Relaxed structures from a DFT study of the ligand transfer O* + SOF2 → O-SOF* + F*, which hands F to a top Zn atom (originally bonded to 3 O) on bare wurtzite ZnO(10-10)

They can include metastable forms and reference structures, such as a clean host or a free molecule. Learned potentials proposed many of the starting structures, and made any amorphous part.

A slab (F2O65SZn64), relaxed in r2SCAN+rVV10 with the first 64 atoms held:
132
Lattice="12.232 0 0 -5.4269 10.9622 0 0 0 25" pbc="T T F"
O 2.527 0.332 6
O 8.643 0.332 6
O 4.228 3.072 6
O 10.344 3.072 6
O -0.187 5.813 6
O 5.929 5.813 6
O 1.514 8.554 6
O 7.63 8.554 6
Zn 0.992 1.289 6.344
Zn 7.108 1.289 6.344
Zn 2.693 4.03 6.344
Zn 8.809 4.03 6.344
Zn -1.722 6.77 6.344
Zn 4.394 6.77 6.344
Zn -0.02 9.511 6.344
Zn 6.096 9.511 6.344
Zn 3.892 1.382 6.815
Zn 10.008 1.382 6.815
Zn -0.522 4.123 6.815
Zn 5.593 4.123 6.815
Zn 1.179 6.863 6.815
Zn 7.295 6.863 6.815
Zn -3.236 9.604 6.815
Zn 2.88 9.604 6.815
O 5.562 0.35 6.964
O 11.678 0.35 6.964
O 1.147 3.091 6.964
O 7.263 3.091 6.964
O 2.848 5.832 6.964
O 8.964 5.832 6.964
O -1.566 8.572 6.964
O 4.55 8.572 6.964
O 3.349 1.715 8.765
O 9.465 1.715 8.765
O -1.066 4.455 8.765
O 5.05 4.455 8.765
O 0.635 7.196 8.765
O 6.751 7.196 8.765
O -3.779 9.936 8.765
O 2.336 9.936 8.765
Zn 6.102 0.01 8.878
Zn 12.218 0.01 8.878
Zn 1.687 2.75 8.878
Zn 7.803 2.75 8.878
Zn 3.389 5.491 8.878
Zn 9.505 5.491 8.878
Zn -1.026 8.231 8.878
Zn 5.09 8.231 8.878
Zn 3.021 0.02 9.675
Zn 9.136 0.02 9.675
Zn 4.722 2.76 9.675
Zn 10.838 2.76 9.675
Zn 0.307 5.501 9.675
Zn 6.423 5.501 9.675
Zn 2.008 8.242 9.675
Zn 8.124 8.242 9.675
O 0.285 1.722 9.758
O 6.401 1.722 9.758
O 1.986 4.463 9.758
O 8.102 4.463 9.758
O -2.428 7.203 9.758
O 3.688 7.203 9.758
O -0.727 9.944 9.758
O 5.389 9.944 9.758
O 7.606 8.564 11.548
O 2.467 0.326 11.566
O 8.604 0.361 11.556
Zn 0.798 1.38 11.646
Zn 6.93 1.394 11.623
O 4.184 3.103 11.56
O 10.322 3.054 11.576
Zn 2.503 4.15 11.648
Zn 8.666 4.131 11.613
O -0.197 5.816 11.572
O 5.911 5.856 11.568
Zn -1.88 6.864 11.643
Zn 4.224 6.876 11.632
O 1.502 8.567 11.562
Zn -0.191 9.584 11.615
Zn 5.948 9.605 11.619
Zn 3.837 1.394 12.431
Zn 5.564 4.158 12.443
O 5.513 0.363 12.473
Zn 9.988 1.348 12.504
O 7.235 3.114 12.49
Zn -0.52 4.104 12.462
O 8.985 5.804 12.541
Zn 1.193 6.864 12.466
Zn 7.345 6.872 12.483
O -1.55 8.56 12.544
O 4.553 8.59 12.544
Zn -3.235 9.56 12.492
Zn 2.889 9.628 12.467
O 11.657 0.32 12.585
O 1.157 3.07 12.566
O 2.873 5.83 12.585
Zn 7.854 2.92 14.349
O 6.776 7.231 14.342
O -3.815 9.902 14.349
O 2.268 9.922 14.313
Zn 0.521 10.853 14.333
O 3.439 1.713 14.395
O 9.461 1.749 14.383
O 5.096 4.39 14.407
O -1.075 4.451 14.367
O 0.633 7.213 14.369
Zn 5.085 8.137 14.382
Zn 0.036 0.038 14.46
Zn 1.746 2.759 14.515
Zn 3.419 5.465 14.543
Zn 9.492 5.53 14.507
Zn -1.073 8.23 14.51
Zn -1.207 2.647 15.003
Zn 5.066 2.553 14.964
Zn 0.465 5.407 14.976
Zn 6.583 5.474 15.013
Zn 2.187 8.149 14.993
Zn -2.332 10.869 15.012
O 6.659 1.557 15.191
O 0.35 1.703 15.293
O 2.011 4.459 15.323
O 8.112 4.486 15.346
O -2.429 7.201 15.296
O 3.738 7.197 15.33
O -0.766 9.935 15.339
Zn 8.406 0.449 15.362
O 5.296 9.951 15.371
Zn -4.01 8.184 15.457
F 7.251 8.804 16.89
S 4.972 9.888 16.887
O 3.608 10.509 16.981
F 11.306 0.151 17.374
